| Formula | Symmetry | System | Theory | Computed smallest direct gap [eV] |
|---|---|---|---|---|
| Al2PAs | R3m, rhombohedral | (11-20)-oriented surface, 17.8 Å thick | HSE | 2.128 |